Simulation summary

| crystal | theory | energy from the start [eV] |
|---|---|---|
| SiC: 4H-SiC with 1 N and 1 H added, structure 670eb2 | PBEsol | -2.41 |